DFT results

K1 Lu1 Te2 (R-3m, #166) was studied in DFT-PBEsol, where its θD from elastic constants equals 187.4 K.
Mo3 Se8 W1 (P-6m2, #187) (+0.75% strain applied along the [11-20] axis) was studied in rVV10, where its softest optical mode frequency at q = 0 (negative if unstable) equals 15.34 cm^-1.
InSbS3 (C2/m) was studied in r²SCAN+rVV10, where its average electron effective mass equals 0.45 m_e.
Within MACE-MPA-0 (machine-learned potential), LaCa (R-3m) is found to have a mean atomic volume of 38.6 Å³/atom.
Within PBEsol+DMFT, Ca2IrRhAg (Cm) is found to have a theoretical band gap of 0.00 eV.
Within DD-PBE0, Ga4 P4 S1 Zn1 (R3m, #160) is found to have a theoretical band gap of 2.23 eV.
Na1 Sc1 Te2 (R-3m, #166) was studied in DFT-PBEsol, where its mean atomic volume equals 28.1 Å³/atom.
Within rVV10, S2 Se1 Sn2 Te1 (P3m1, #156) (+0.5% strain applied along the [1-100] axis) is found to have a mean density of states in a window of roughly ±0.2 eV centred on EF of 0.272 states/eV per atom, a strain energy of 0.083 meV/atom and a uniaxial normal stress (compression negative) of 0.268 GPa.
Within vdW-DF-C09, V2ZnN (R-3m) is found to have a mean atomic volume of 11.4 Å³/atom.
Within DFT (LDA), As4 In5 N1 (Imm2, #44) (remark: doubtful: it includes the strain energy of another functional's geometry) is found to have a heat of formation of -0.16 eV per atom.
CaCoMnGe2 (I-4m2) was studied in DFT (r2SCAN) (remark: doubtful), where its magnetic moment per atom equals 0.46 Bohr magnetons per atom.
Within hybrid DFT (HSE06), In3 Ir2 (P-3m1, #164) is found to have a mean density of states in a window of roughly ±0.2 eV centred on EF of 0.487 states/eV per atom.